Computed values

| formula | space group | theory | remark | enthalpy of formation [eV/atom] |
|---|---|---|---|---|
| Mo2Ta2Ge3Si5 | Amm2 | DFT-r2SCAN | - | -0.26 |
| BiSbSe3 | C2/m | DFT (LDA) | doubtful: it includes the strain energy of another functional's geometry | -0.24 |
| Sn4S7Se | Pm | PBE+D3(BJ) | - | -0.51 |
| SnNbS4 | P3m1 | PBE+D3(BJ) | - | -0.78 |
| Hg3SeTe2 | I-4m2 | SevenNet-0 (machine-learned potential) | - | -0.19 |
| AlFeLa2O6 | Fm-3m | DFT-r2SCAN | - | -3.15 |
| InGaO3 | Cm | DFT-PBEsol | - | -1.64 |
| NbOSe | Cmmm | MACE-MPA-0 (machine-learned potential) | - | -1.53 |